First-principles data

Within SCAN, HfZrIr2Sn2 in Pmn21 (remark: doubtful: it includes the strain energy of another functional's geometry) is found to have an alloy formation enthalpy from the Pnma parent compounds HfIrSn and ZrIrSn of 0.767 meV per atom.